| compound | symmetry | system | functional | remark | result |
|---|---|---|---|---|---|
| SrGa2As2 | P2/m | - | derived from HSE06, and from the study of doping limits (r2SCAN, against HSE06's band edges) | - | span between the two doping limits 1.76 eV |
| Th2ScGa2 | P4/mbm | (3 0 1) slab | DFT-r2SCAN | - | work function 3.47 eV |
| chalcopyrite CuGaTe2 | I-42d | - | the study of doping limits (r2SCAN+rVV10, against HSE06's band edges) | - | n-type doping limit below the conduction-band bottom 0.766 eV; p-type doping limit above the valence-band top -0.42 eV |
| Pd7Ag2 | P-31m | - | DFT-r2SCAN | the magnetic order is undecided | magnetic moment 0.20 μB/atom |
| Ca3Pd3In | Cmcm | - | DFT-r2SCAN | - | formation energy -0.72 eV/atom |
| Zn8HfTi7N16 | P1 | - | r2SCANh | - | magnetic moment 0.00 μB/atom |
| CaBe2N2 | P-3m1 | neutral N vacancy defect (v(N)), N-rich | DFT-r2SCAN | - | formation energy 4.86 eV |
| Ag2CdSiTe4 | I-42m | (0 0 1) slab | the study of adsorption in HSE06 (starting from r2SCAN's structures) | - | adsorption energy of CO by HSE06 -0.08 eV |
| Sb2OSe2 | C2/m | - | r2SCAN+rVV10 | - | magnetic moment 0.00 μB/atom |
| ZnSnNb2O8 | C2/c | - | DFT-r2SCAN | - | magnetic moment 0.00 μB/atom |
| Ag2InGaO4 | C2/m | (0 1 0) slab | DFT-r2SCAN | - | surface energy 0.95 J/m2 |
| hafnium diantimonide | C2/m | - | DFT-r2SCAN | - | formation energy -0.42 eV/atom |
| Co8Ir | I4/mmm | dilute Os impurity | DFT-r2SCAN | - | heat of solution of Os 0.85 eV; heat of solution of Os at saturation 0.99 eV; change of volume by one atom of Os -0.1 Å³ |
| UHf4C5 | R-3m | - | r2SCAN+rVV10 | - | magnetic moment 0.00 μB/atom |
| KInBr3 | P-3 | - | r2SCAN+rVV10 | - | density 3.92 g/cm³; energy above competing phases -28 meV/atom; cohesive energy 2.97 eV/atom |
| Ga3Ge | Fm-3m | - | RPBE | relaxed again to a volume 9% larger than its try's | adsorption energy of CO by RPBE -0.01 eV |